Simulation summary

crystal, case, functional, remark, isotropic ¹⁷O hyperfine coupling a [MHz], axial ¹⁷O hyperfine coupling b (A∥ = a + 2b) [MHz], quadrupole coupling eQVzz/h of ¹⁷O [MHz], net spin on the atom (in its Voronoi cell) [electrons]
alpha-alumina, "sulfur-for-oxygen substitution (S_O), charge +1, spin 1/2, about C2 symmetry, nucleus: O with 4 Al at 1.87 to 2.07 Å, 2.69 Å from the atom with the most spin, mean of 2 alike", DD-PBE0 on HSE06 geometries, this charge is never the stable one, -27.7, -13.6, 2.16, 0.081